Within r2SCAN+rVV10, the reaction MoO2Cl2 → MoO2Cl* + Cl* at a full inhibitor layer of (dimethylamino)dimethyl(octyl)silane (bound by SiMe2(nOct)(NMe2) → SiC12H28N* + ½ H2; 2.6 per nm²) on bare Mo(110) (1.54 nm² cell) (remark: not checked against measurements; the inhibitors move aside, over an unknown barrier; the top may be a constrained point on the way into the layer) is found to have an apparent barrier (transition state vs. separated reactants) of 0.22 eV.
Within ωB97M-V//r2SCAN+rVV10, the reaction [C6H6N]* + GaMe3 → Me* + [C6H6N]GaMe2 (GaMe3 = trimethylgallium) at a full inhibitor layer of aniline (bound by aniline + OH* → C6H6N* + H2O; 4.2 per nm²) on amorphous HfO$_{2}$ with 6.7×10¹⁴ OH/cm² (1.19 nm² cell) (remark: not checked against measurements; from a constrained structure, not a true saddle; one patch of a glass that a learned potential made) is found to have an apparent barrier (transition state vs. separated reactants) of 1.01 eV and a transition-state energy relative to the adsorbed state of 1.64 eV.
The reaction O-H* + HfCl4 → O-HfCl3* + HCl at a full inhibitor layer of (dimethylamino)dimethyl(octyl)silane (bound by SiMe2(nOct)(NMe2) + H* → SiC10H23* + C2H7N; 2.8 per nm²) on amorphous SiO$_{2}$ with 4.1×10¹⁴ OH/cm² (1.45 nm² cell) was studied in HSE06-D3(BJ)//r2SCAN+rVV10 (remark: not checked against measurements; one patch of a glass that a learned potential made; the slab has a lower form), where its apparent barrier (transition state vs. separated reactants) equals 1.60 eV, its transition-state energy relative to the adsorbed state equals 2.38 eV, its change in transition-state energy on inhibition, inhibited minus uninhibited, most favourable site on each surface equals 2.33 eV, its final-state energy with products adsorbed, relative to reactants at infinite separation equals 1.48 eV and its E(separated products) − E(separated reactants) equals 0.97 eV.
The reaction MoCl5 → MoCl4* + Cl* at a full inhibitor layer of aniline (bound by aniline → C6H6N* + ½ H2; 3.5 per nm²), less one molecule per cell, on W(110) with a (2×1) array of threefold-coordinated O adatoms at a coverage of 0.5 ML (1.70 nm² cell) was studied in r2SCAN+rVV10 (remark: not checked against measurements; an unconfirmed saddle), where its apparent barrier (transition state vs. separated reactants) equals -2.22 eV and its transition-state energy relative to the adsorbed state equals 0.26 eV.
The reaction C4H4N* + H2 → pyrrole + H* at a full inhibitor layer of pyrrole (bound by pyrrole → C4H4N* + ½ H2; 3.9 per nm²) on bare TiN(100) (1.78 nm² cell) was studied in r2SCAN+rVV10 (remark: this method missed its lab check on layers' densities and losses; a lower path may exist), where its apparent barrier (transition state vs. separated reactants) equals 0.74 eV.
The reaction HfCp(NMe2)3 → C11H22HfN3* + H* (by C-H scission; HfCp(NMe2)3 = (cyclopentadienyl)tris(dimethylamido)hafnium) at a full inhibitor layer of (dimethylamino)dimethyl(octyl)silane (bound by SiMe2(nOct)(NMe2) → SiC12H28N* + ½ H2; 1.3 per nm²), less one molecule per cell, on bare Cu(111) surface (1.48 nm² cell) was studied in r2SCAN+rVV10 (remark: not checked against measurements), where its apparent barrier (transition state vs. separated reactants) equals -0.72 eV, its transition-state energy relative to the adsorbed state equals 0.71 eV, its change in transition-state energy on inhibition, inhibited minus uninhibited, most favourable site on each surface equals -0.07 eV and its final-state energy with products adsorbed, relative to reactants at infinite separation equals -1.02 eV.
The reaction O-H* + Mo(PhEt)2 → O-Mo(PhEt)(PhEt·H)* (Mo(PhEt)2 = bis(ethylbenzene)molybdenum) on 4H-SiC(0001) with each outermost Si atom capped by a single OH (0.98 nm² cell) was studied in rev-vdW-DF2//r2SCAN+rVV10 (remark: r2SCAN+rVV10 missed its lab check on barriers; a lower path may exist; crowded by its periodic images; on the hexagonally stacked one of this polytype's two terraces), where its apparent barrier (transition state vs. separated reactants) equals 1.61 eV.
Within rev-vdW-DF2//r2SCAN+rVV10, the reaction C7H18NSi* + H2 → SiMe3(NEt2) + H* at a full inhibitor layer of (diethylamino)trimethylsilane (bound by SiMe3(NEt2) → SiC7H18N* + ½ H2; 1.9 per nm²) on bare Ru(0001) surface (1.57 nm² cell) (remark: r2SCAN+rVV10 missed its lab check on layers' densities and losses; the saddle covers only part of the step) is found to have an apparent barrier (transition state vs. separated reactants) of 0.05 eV and a largest barrier from any local minimum along the path of 0.84 eV.